Simulation summary

La2Co2SiC (Immm) / r2SCAN + spin-orbit coupling / magnetic anisotropy energy density: 0.17 MJ/m³ / magneto-crystalline anisotropy energy E_MCA: 0.058 meV per magnetic atom
CuFe2(AsO4)2(OH)2 (P-1) / r2SCAN + spin-orbit coupling / magnetic anisotropy energy density: 0.11 MJ/m³ / magneto-crystalline anisotropy energy E_MCA: 0.042 meV per magnetic atom
BaFe2P2 (I4/mmm) / r2SCAN + spin-orbit coupling / magnetic anisotropy energy density: 0.079 MJ/m³ / magneto-crystalline anisotropy energy E_MCA: 0.024 meV per magnetic atom
RaCr(AsO4)2 (C2/m) / r2SCAN + spin-orbit coupling / magnetic anisotropy energy density: 0.081 MJ/m³ / magneto-crystalline anisotropy energy E_MCA: 0.088 meV per magnetic atom
NaCoF6 (R-3m) / r2SCAN + spin-orbit coupling / magnetic anisotropy energy density: -2.10 MJ/m³ / magneto-crystalline anisotropy energy E_MCA: -1.3 meV per magnetic atom
CrSnVO6 (P42nm) / r2SCAN + spin-orbit coupling / magnetic anisotropy energy density: -0.020 MJ/m³ / magneto-crystalline anisotropy energy E_MCA: -0.012 meV per magnetic atom
Ti4FeCo5 (P4/mmm) / r2SCAN + spin-orbit coupling / magnetic anisotropy energy density: -0.43 MJ/m³ / magneto-crystalline anisotropy energy E_MCA: -0.057 meV per magnetic atom
V3Fe4 (R-3) / r2SCAN + spin-orbit coupling / magnetic anisotropy energy density: 0.010 MJ/m³ / magneto-crystalline anisotropy energy E_MCA: 0.0008 meV per magnetic atom
MgTcF6 (P-31c) / r2SCAN + spin-orbit coupling / magnetic anisotropy energy density: -0.52 MJ/m³ / magneto-crystalline anisotropy energy E_MCA: -0.32 meV per magnetic atom
Mg2Co2Si (P4/mbm) / r2SCAN + spin-orbit coupling / magnetic anisotropy energy density: 0.14 MJ/m³ / magneto-crystalline anisotropy energy E_MCA: 0.031 meV per magnetic atom
CrFe2Ni9 (P4/mmm) / r2SCAN + spin-orbit coupling / magnetic anisotropy energy density: 0.14 MJ/m³ / magneto-crystalline anisotropy energy E_MCA: 0.0095 meV per magnetic atom / magnetic anisotropy field HK: 0.26 T / dimensionless magnetic hardness (κ): 0.31 / theoretical maximum energy product: 224 kJ/m³
Mn3Ni12Ga (P4/mmm) / r2SCAN + spin-orbit coupling / magnetic anisotropy energy density: -0.083 MJ/m³ / magneto-crystalline anisotropy energy E_MCA: -0.0066 meV per magnetic atom
Ni6RhPd (P4/mmm) / r2SCAN + spin-orbit coupling / magnetic anisotropy energy density: 0.55 MJ/m³ / magneto-crystalline anisotropy energy E_MCA: 0.046 meV per magnetic atom / magnetic anisotropy field HK: 1.7 T / dimensionless magnetic hardness (κ): 1.05 / theoretical maximum energy product: 124 kJ/m³
Fe3Rh2 (R-3m) / r2SCAN + spin-orbit coupling / magnetic anisotropy energy density: 0.60 MJ/m³ / magneto-crystalline anisotropy energy E_MCA: 0.082 meV per magnetic atom / magnetic anisotropy field HK: 0.75 T / dimensionless magnetic hardness (κ): 0.43 / theoretical maximum energy product: 754 kJ/m³
KSr2Cr2F11 (I4/mmm) / r2SCAN + spin-orbit coupling / magnetic anisotropy energy density: -0.031 MJ/m³ / magneto-crystalline anisotropy energy E_MCA: -0.023 meV per magnetic atom
Mn2Co5Ga3 (R-3m) / r2SCAN + spin-orbit coupling / magnetic anisotropy energy density: -0.20 MJ/m³ / magneto-crystalline anisotropy energy E_MCA: -0.021 meV per magnetic atom
CrRh5As (P4/mmm) / r2SCAN + spin-orbit coupling / magnetic anisotropy energy density: -0.096 MJ/m³ / magneto-crystalline anisotropy energy E_MCA: -0.060 meV per magnetic atom
V2MnFe (P4/mmm) / r2SCAN + spin-orbit coupling / magnetic anisotropy energy density: 0.039 MJ/m³
Sc2Ni3Pt3 (Pmmm) / r2SCAN + spin-orbit coupling / magnetic anisotropy energy density: 0.074 MJ/m³ / magneto-crystalline anisotropy energy E_MCA: 0.017 meV per magnetic atom
ScFeAl (Amm2) / r2SCAN + spin-orbit coupling / magnetic anisotropy energy density: 0.017 MJ/m³ / magneto-crystalline anisotropy energy E_MCA: 0.0050 meV per magnetic atom
tetragonal Fe2B (I4/mcm) / r2SCAN + spin-orbit coupling / magnetic anisotropy energy density: 0.13 MJ/m³ / magneto-crystalline anisotropy energy E_MCA: 0.011 meV per magnetic atom [experiment: magnetic anisotropy constant -0.43 MJ/m³ (tetragonal, 293 K)]
V2Fe2Co (Cmc2_1) / r2SCAN + spin-orbit coupling / magnetic anisotropy energy density: 0.11 MJ/m³ / magneto-crystalline anisotropy energy E_MCA: 0.0081 meV per magnetic atom / magnetic anisotropy field HK: 0.46 T / dimensionless magnetic hardness (κ): 0.62 / theoretical maximum energy product: 70 kJ/m³
CoNiAl2 (P4/mmm) / r2SCAN + spin-orbit coupling / magnetic anisotropy energy density: 0.040 MJ/m³ / magneto-crystalline anisotropy energy E_MCA: 0.012 meV per magnetic atom / magnetic anisotropy field HK: 0.39 T / dimensionless magnetic hardness (κ): 0.86 / theoretical maximum energy product: 13 kJ/m³
CrIr2Pt (P4/mmm) / r2SCAN + spin-orbit coupling / magnetic anisotropy energy density: -0.71 MJ/m³ / magneto-crystalline anisotropy energy E_MCA: -0.25 meV per magnetic atom
NiRh3Ge (Cmcm) / r2SCAN + spin-orbit coupling / magnetic anisotropy energy density: 0.11 MJ/m³ / magneto-crystalline anisotropy energy E_MCA: 0.046 meV per magnetic atom
Hf2Mn2Al (P4/mbm) / r2SCAN + spin-orbit coupling / magnetic anisotropy energy density: 2.17 MJ/m³ / magneto-crystalline anisotropy energy E_MCA: 0.59 meV per magnetic atom / magnetic anisotropy field HK: 7.8 T / dimensionless magnetic hardness (κ): 2.35 / theoretical maximum energy product: 99 kJ/m³
FeIr (C2/m) / r2SCAN + spin-orbit coupling / magnetic anisotropy energy density: 12.5 MJ/m³ / magneto-crystalline anisotropy energy E_MCA: 2.1 meV per magnetic atom
Co2GaAl (P4/mmm) / r2SCAN + spin-orbit coupling / magnetic anisotropy energy density: -0.049 MJ/m³ / magneto-crystalline anisotropy energy E_MCA: -0.0070 meV per magnetic atom
FePd6Sn (P4/mmm) / r2SCAN + spin-orbit coupling / magnetic anisotropy energy density: -0.11 MJ/m³ / magneto-crystalline anisotropy energy E_MCA: -0.082 meV per magnetic atom
Mn4Co8Al3Ge (R-3m) / r2SCAN + spin-orbit coupling / magnetic anisotropy energy density: -0.056 MJ/m³ / magneto-crystalline anisotropy energy E_MCA: -0.0053 meV per magnetic atom
Ni5PdPt6 (Cmmm) / r2SCAN + spin-orbit coupling / magnetic anisotropy energy density: 1.15 MJ/m³ / magneto-crystalline anisotropy energy E_MCA: 0.23 meV per magnetic atom / magnetic anisotropy field HK: 5.6 T / dimensionless magnetic hardness (κ): 2.31 / theoretical maximum energy product: 54 kJ/m³
V5Cr4Fe (P4/mmm) / r2SCAN + spin-orbit coupling / magnetic anisotropy energy density: -0.059 MJ/m³ / magneto-crystalline anisotropy energy E_MCA: -0.0047 meV per magnetic atom